First-principles data

Crystal  Space group  System  Functional  Remark  Result  expt.
tetragonal Fe2VCSn  P4/mmm, no. 123  -  DFT-r2SCAN  not the ground state  D(E) averaged from about 0.2 eV below to about 0.2 eV above EF 0.695 states/eV per atom; spin polarization near the Fermi level -63.28 %; Hill-averaged shear modulus GH 84.12 GPa; aggregate Young's modulus Y (VRH) 214.7 GPa; elastic stiffness c11 310.7 GPa; elastic stiffness c12 109.2 GPa  -
rhombohedral Mg2Sc2Pt3  R-3m, no. 166  +1.5% biaxial strain in the (0001) plane  SCAN+rVV10  -  D(E) averaged from about 0.2 eV below to about 0.2 eV above EF 0.534 states/eV per atom; energy difference ΔE with respect to the unstrained lattice 5.059 meV/atom; mean in-plane stress σ∥ (positive = tensile) 3.264 GPa  -
tetragonal Cr8Al  I4/mmm, no. 139  +1% uniaxial strain along [001]  MS2  -  D(E) averaged from about 0.2 eV below to about 0.2 eV above EF 0.692 states/eV per atom  -
tetragonal WPd8  I4/mmm, no. 139  +3.6% shear strain between [100] and [001]  MS1  -  D(E) averaged from about 0.2 eV below to about 0.2 eV above EF 0.789 states/eV per atom  -
cubic Al3S4  P-43m, no. 215  -  HISS  -  D(E) averaged from about 0.2 eV below to about 0.2 eV above EF 0.267 states/eV per atom  -
CoPtAs  F-43m  on the lattice of CoNiAs  WC  -  D(E) averaged from about 0.2 eV below to about 0.2 eV above EF 0.683 states/eV per atom; mean Fermi speed 3.187 10⁵ m/s; highest spin moment of any atom 0.000 Bohr magnetons  -
ScNbMn4  P4/mmm  -  DFT-PBEsol  -  D(E) averaged from about 0.2 eV below to about 0.2 eV above EF 1.106 states/eV per atom  -
trigonal InB2P2Sb  P3m1, no. 156  on the lattice of GaB2P2Sb  DFT-r2SCAN  -  D(E) averaged from about 0.2 eV below to about 0.2 eV above EF 0.133 states/eV per atom  -
tetragonal Ta3B2  P4/mbm, no. 127  +1% uniaxial strain along [100]  DFT-r2SCAN  -  D(E) averaged from about 0.2 eV below to about 0.2 eV above EF 0.243 states/eV per atom; energy difference ΔE with respect to the unstrained lattice 1.901 meV/atom; uniaxial normal stress (compression negative) 4.863 GPa  -
trigonal ReW2S2Se4  P3m1, no. 156  -  TPSS  -  D(E) averaged from about 0.2 eV below to about 0.2 eV above EF 0.256 states/eV per atom  -
tetragonal UIr2Si2  P4/nmm, no. 129  -  DFT-PBEsol  not the ground state  D(E) averaged from about 0.2 eV below to about 0.2 eV above EF 1.544 states/eV per atom; spin polarization near the Fermi level 69.30 %; highest spin moment of any atom 1.113 Bohr magnetons  ordered moment = 0.1 μB (CaBe2Ge2 type, for U, neutron diffraction)
YSc2Pd3  P4/mmm  at 10 GPa  DFT-HSE06  -  D(E) averaged from about 0.2 eV below to about 0.2 eV above EF 0.465 states/eV per atom  -
Pt5FeZn4  P4/mmm  -  DFT (LDA)  -  D(E) averaged from about 0.2 eV below to about 0.2 eV above EF 0.378 states/eV per atom; spin polarization near the Fermi level -34.43 %; highest spin moment of any atom 3.040 Bohr magnetons  -
orthorhombic YbNiIn2  Cmcm, no. 63  -1% uniaxial strain along [010]  DFT-r2SCAN  -  D(E) averaged from about 0.2 eV below to about 0.2 eV above EF 2.311 states/eV per atom; energy difference ΔE with respect to the unstrained lattice 0.380 meV/atom; uniaxial normal stress (compression negative) -0.753 GPa  -
tetragonal HfZr4Zn  P4/mmm, no. 123  -  DFT (LDA)  -  D(E) averaged from about 0.2 eV below to about 0.2 eV above EF 1.124 states/eV per atom  -
monoclinic Cr2Pd3Pt5  Pm, no. 6  no spin  DFT (LDA)  -  D(E) averaged from about 0.2 eV below to about 0.2 eV above EF 1.178 states/eV per atom  -